{"compound": "clean anatase-TiO2(101) slab", "system": "surface Ti atom (bonded to 5 O, and to I of the adsorbate; 0.8 Å below the adsorbate-free surface's top heavy atom) beside reacted SiH2I2 (split into H2ISi (on O and Ti) and I (on Ti)), surface coverage 0.86 nm⁻²", "method": "r²SCAN on r²SCAN+rVV10 geometries", "remark": "other products may be lower", "Q_Bader of Ti (ground state) [e]": 2.26}
{"compound": "TiN(001)/m-HfO2(010)/TiN(001) stack", "system": "Ti atom (bonded to 5 N at 2.05 to 2.12 Å; 2.3 Å from the defect's centre; in the electrode's outer plane) at an O vacancy (2.2 Å into the monoclinic HfO2(010) from the electrode's outer plane) in a stack", "method": "r²SCAN", "remark": "one small model of the interface; the stack has a lower, rebuilt form", "topological (Bader) charge of Ti in the ground state [e]": 1.77}
{"compound": "hydroxylated hexagonal La2O3(0001) with a surface OH concentration of 10.0 × 10¹⁴ cm⁻²", "system": "Ti atom (in C6H18N3Ti; bonded to 3 N, and to 2 O of the surface) of the adsorbed product of the step O-H* + Ti(NMe2)4 → O-Ti(NMe2)3* + HNMe2, surface coverage 0.83 nm⁻²", "method": "r²SCAN on r²SCAN+rVV10 geometries", "remark": "one of several forms of this termination; the surface is metastable, as it has a lower form; the product may have lower forms", "Q_Bader of Ti (ground state) [e]": 2.14}
{"compound": "clean C54-TiSi2(001)", "system": "surface Ti atom (bonded to 8 Si, and to P of the adsorbate; 0.1 Å below the adsorbate-free surface's top heavy atom) beside intact adsorbed PCl3, surface coverage 0.64 nm⁻²", "method": "r²SCAN on r²SCAN+rVV10 geometries", "remark": "the thin slab distorts; the surface is metastable, as it has a lower form; at best metastable, as a reacted form is lower", "Q_Bader of Ti (ground state) [e]": 1.19, "QTAIM charge of Ti in the presence of the core hole, including the hole's charge [e]": 0.77}
{"compound": "4H-SiC", "system": "Ti_Si–O_i center, 4H polytype, charge 0, on the C site with 4 Si at 1.88 to 1.90 Å and the Si site with 4 C at 1.88 to 1.89 Å, atom: Ti with 1 O at 1.91 Å and 4 C at 2.01 to 2.04 Å, part of the defect", "method": "r²SCAN", "QTAIM atomic charge of Ti in the ground state [e]": 1.79}
{"compound": "cubic Mo3Si", "space_group": "Pm-3n", "system": "interstitial Ti (Ti_i) diffusion", "method": "r²SCAN", "net atomic charge of Ti from Bader analysis, lowest-energy state [e]": 1.25, "magnetic moment of the titanium atom in the minimum-energy configuration [μB]": 0, "relaxation volume in the lowest-energy state [Å³]": 26.3, "minimum Ti-Mo distance in the ground state [Å]": 2.46, "minimum Ti-Si distance in the ground state [Å]": 2.69}
{"compound": "bare MgO(100)", "system": "Ti atom (in Cl3Ti; bonded to 3 Cl, and to 2 O of the surface) of the adsorbed product of the step TiCl4 → TiCl3* + Cl*, coverage 0.71 per nm²", "method": "r²SCAN on r²SCAN+rVV10 geometries", "remark": "the product may have lower forms; less sure, as electrons probably drifted into a level that the hole pulls down", "QTAIM charge of Ti in the presence of the core hole, including the hole's charge [e]": 1.78, "gain in QTAIM electron population of the adsorbate due to the core hole (exaggerates the charge transfer)": 0.57}
{"compound": "Ti(0001) (clean surface)", "system": "surface Ti atom (bonded to 9 Ti, and to Cl of the adsorbate; level with the adsorbate-free surface's top heavy atom; one of 5 alike) beside the adsorbed product of the step MoCl5 → MoCl4* + Cl*, surface coverage 0.84 nm⁻²", "method": "r²SCAN on r²SCAN+rVV10 geometries", "remark": "the product may have lower forms", "Q_Bader of Ti (ground state) [e]": 0.06, "QTAIM charge of Ti in the presence of the core hole, including the hole's charge [e]": -0.69, "initial-state Ti 2p3/2 CLS range over like atoms (max − min) [eV]": 0.20}
{"compound": "Mo(110) (clean surface)", "system": "Ti atom (bonded to 4 O, and to 2 Mo of the surface) of intact adsorbed Ti(OMe)4, surface coverage 0.89 nm⁻²", "method": "r²SCAN on r²SCAN+rVV10 geometries", "Q_Bader of Ti (ground state) [e]": 1.69, "QTAIM charge of Ti in the presence of the core hole, including the hole's charge [e]": 1.32, "gain in QTAIM electron population of the adsorbate due to the core hole (exaggerates the charge transfer)": 1.21}
{"compound": "bare, unpassivated (100) TiN", "system": "surface Ti atom (bonded to 5 N, and to O of the adsorbate; 0.1 Å below the adsorbate-free surface's top heavy atom; one of 4 alike) beside the adsorbed product of the step CCTBA → CO* + C11H10Co2O5* (CCTBA dissociates at its Co-C bond), surface coverage 0.86 nm⁻²", "method": "r²SCAN on r²SCAN+rVV10 geometries", "remark": "the product may have lower forms", "Q_Bader of Ti (ground state) [e]": 1.92, "QTAIM charge of Ti in the presence of the core hole, including the hole's charge [e]": 1.54, "initial-state Ti 2p3/2 CLS range over like atoms (max − min) [eV]": 0.06}
{"compound": "cubic OsAl", "space_group": "Pm-3m", "system": "vacancy-mediated Ti diffusion, Ti substituting for Os together with an Os vacancy as the initial state, whose lowest-energy solute-vacancy complex places Ti on an Al site", "method": "r²SCAN", "net atomic charge of Ti from Bader analysis, lowest-energy state [e]": 1.47, "magnetic moment of the titanium atom in the minimum-energy configuration [μB]": 0, "relaxation volume in the lowest-energy state [Å³]": 3.9, "minimum Ti-Os distance in the ground state [Å]": 2.53, "minimum Ti-Al distance in the ground state [Å]": 2.81}
{"compound": "bare, unpassivated (110) InP", "system": "Ti atom (in C6H18N3Ti; bonded to 3 N, and to P of the surface) of the adsorbed product of the step Ti(NMe2)4 → Ti(NMe2)3* + NMe2*, surface coverage 0.68 nm⁻²", "method": "r²SCAN on r²SCAN+rVV10 geometries", "remark": "the product may have lower forms; less sure, as electrons probably drifted into a level that the hole pulls down", "QTAIM charge of Ti in the presence of the core hole, including the hole's charge [e]": 1.57, "gain in QTAIM electron population of the adsorbate due to the core hole (exaggerates the charge transfer)": 0.63}